* trigonal In2NP (P3m1): PET-MAD-S 1.6+D3(BJ) (machine-learned potential) average volume per atom 20.0 Å³ per atom
* Sn2STe (P4/mmm): LDA average volume per atom 27.1 Å³ per atom
* half-Heusler ScNiBi (F-43m): SevenNet-0 (machine-learned potential) average volume per atom 20.4 Å³ per atom
* tetragonal La2RuAlO6 (P4/mmm): PBEsol average volume per atom 11.4 Å³ per atom